{"formula": "AsRhSe", "sg": "P2_13, #198", "xc": "r2SCAN+rVV10", "Vzz(As) [10²¹ V/m²]": 23.73, "EFG asymmetry parameter η at As": 0.00, "⁷⁵As nuclear quadrupole resonance (NQR) frequency [MHz]": 89.22, "⁷⁵As quadrupole coupling constant [MHz]": 178.44}
{"formula": "AsSn", "sg": "I4mm, #107", "case": "element: As", "xc": "r2SCAN+rVV10", "Vzz(As) [10²¹ V/m²]": -5.78, "EFG asymmetry parameter η at As": 0.00, "⁷⁵As quadrupole coupling constant [MHz]": 43.5, "⁷⁵As nuclear quadrupole resonance (NQR) frequency [MHz]": 21.7}
{"formula": "As2Cl8O3Te2", "sg": "P-43m, #215", "xc": "r2SCAN+rVV10", "Vzz(As) [10²¹ V/m²]": -29.23, "EFG asymmetry parameter η at As": 0.00, "⁷⁵As nuclear quadrupole resonance (NQR) frequency [MHz]": 109.9, "⁷⁵As quadrupole coupling constant [MHz]": 219.8}
{"formula": "SrPdAs2", "sg": "Pmmm", "xc": "r2SCAN+rVV10", "Vzz(As) [10²¹ V/m²]": 19.19, "EFG asymmetry parameter η at As": 0.12, "⁷⁵As nuclear quadrupole resonance (NQR) frequency [MHz]": 72.3, "⁷⁵As quadrupole coupling constant [MHz]": 144.3}